| formula | symmetry | functional | Sc (undoped, 300 K) [μV/K] | Sc (undoped, 600 K) [μV/K] | Sc (undoped, 900 K) [μV/K] |
|---|---|---|---|---|---|
| TiAsTe | Immm | HSE06 with spin–orbit coupling | 18 | 25 | 24 |